- cubic BiCuZn(110) in F-43m, 10.9 Å thick film: DFT-HSE06 work function 4.4 eV
- tetragonal CoNdSb2(100) in P4/nmm, 4.3 Å thick film: mTASK (remark: doubtful) work function 3.8 eV
- tetragonal B2HfNi2(100) in I4/mmm, 10.2 Å thick film: DFT-PBEsol work function 4.5 eV
- AlSr, (10-10) surface slab, approximately 12 Å thick, with In on the outermost Al sites: DFT-r2SCAN work function 2.9 eV
- rhombohedral Au3Sn3Zn(0001) in R-3, 11.5 Å thick film: DFT-HSE06 work function 4.6 eV
- HfIr5Al4 in P4/mmm, (110) surface, 6.3 Å film: BEEF-vdW work function 5.0 eV
- LaNi3Zn2, (110) film, about 12 Å thick (on the ordered crystal's own axes), with Pt for the outermost Ni: DFT-PBEsol work function 4.0 eV
- tetragonal CdGeSe4Tl2(001) in I-42m, 10.0 Å thick film: DFT-PBEsol work function 5.2 eV
- tetragonal AlNbRu2(110) in P4/mmm, 6.5 Å thick film: DFT (LDA) work function 4.7 eV
- AlTa3, (010) surface slab, thickness ≈ 10 Å, indices referred to the ordered cell: DFT-PBEsol work function 4.5 eV
- cubic AuInScZn(110) in F-43m, 11.7 Å thick film: DFT-HSE06 work function 4.3 eV
- tetragonal Ir5Nb4V(110) in P4/mmm, 8.0 Å thick film: HISS work function 4.6 eV
- SrYZn2Ga2 in P-3m1, (11-20) surface, 8.9 Å film: mBEEF work function 3.6 eV
- monoclinic Ag6AuZn2(110) in C2/m, 11.4 Å thick film: r2SCAN+SOC work function 4.2 eV
- Ti3Ru2 in P4/mmm, (101) surface, 6.0 Å film: DFT-r2SCAN work function 3.8 eV
- tetragonal Si2C (disilicon carbide) in I-4m2, (100) surface plane, 6.5 Å thick film: DFT-HSE06 (remark: doubtful: the k-mesh, or the interpolation on it, may be too coarse) work function 4.6 eV
- HfS2Se2V, neutral hafnium vacancy in a sheet, 36-atom simulation cell: optPBE-vdW (remark: doubtful) work function 5.8 eV
- hexagonal Al5Si(10-10) in P-62m, 12.7 Å thick film: DFT-HSE06 work function 4.2 eV
- orthorhombic BiLaTe(100) in Pnma, 12.0 Å thick film: DFT-r2SCAN work function 4.5 eV
- monoclinic RhSnY2(010) in P21/m, 3.9 Å thick film: TM work function 3.6 eV
- monoclinic C3Ti2Zr2(001) in C2/m, 5.3 Å thick film: DFT-HSE06 work function 3.3 eV
- VSn2Se6 in P-31m, sheet, 2 layers: DFT-PBEsol work function 5.8 eV
- monoclinic NbTa3V(100) in C2/m, 13.2 Å thick film: DFT-HSE06 work function 3.6 eV
- rhombohedral MoTa7(11-20) in R-3m, 11.5 Å thick film: DFT-PBEsol work function 4.8 eV
- tetragonal Hf8Sn(100) in I4/mmm, 9.5 Å thick film: DFT-r2SCAN work function 3.5 eV
- FeHf2Mn3, (10-10) surface slab, thickness ≈ 12 Å, indices referred to the ordered cell: DFT-r2SCAN (remark: doubtful) work function 3.8 eV
- orthorhombic Nb2Sn3(001) in Cmce, 10.6 Å thick film: DFT-HSE06 work function 4.2 eV
- Sc3Hf2ZrN6 in C2/m, (010) surface, 4.8 Å film: TM work function 3.1 eV
- rhombohedral Hf2MgPt4Zn(10-10) in R-3m, 6.5 Å thick film: DFT (LDA) work function 4.2 eV
- LaScTiIr2 in I-4m2, (100) surface, 4.3 Å film: DFT-PBEsol work function 3.1 eV
- tetragonal Mo2Ta5(101) in I4/mmm, 9.6 Å thick film: DFT-r2SCAN work function 3.8 eV
- tetragonal Ag2Mg4Sr(001) in P42/mnm, 9.1 Å thick film: DFT-PBEsol work function 3.4 eV